Calculations on Ru2TiTa [P4/mmm] with PET-OMAD-S (machine-learned potential) yield a formation energy of -0.5 eV per atom.